Crystal & Symmetry & Theory & Formation energy from the elements [eV/atom] \\
\hline
Co$_4$Fe & R$\bar{3}$m & DFT-r2SCAN & -0.02 \\